With DFT (r2SCAN), we obtain for a Sc-for-Sn substitution (Sc_Sn) in tetragonal copper zinc tin selenide Cu2ZnSnSe4 in I-42m, #121 (1 in 4) a substitution energy of -2.83 eV.